formula & symmetry & system & method & result \\
\hline
VCrWO$_{6}$ & P4$_{2}$/mnm, tetragonal & substitutionally disordered alloy & r²SCAN+U & mean nearest neighbour distances (V–O) 2.00 Å; mean nearest neighbour distances (Cr–O) 1.98 Å \\
Ta$_{0.5}$Zr$_{0.5}$Ir$_{3}$ & Pm-3m, cubic & substitutionally disordered alloy & r²SCAN & mean nearest neighbour distances (Ta–Ir) 2.76 Å; mean nearest neighbour distances (Zr–Ir) 2.80 Å \\